DFT results

DFT (r2SCAN) gives the (101) surface of Ba5InGa2 in I4/mcm (ending in Ba over In and, on the other side, ending in Ga over Ba) an average surface energy of 0.47 J/m^2 and a directionally averaged mean tensile surface stress f of 0.1 N/m.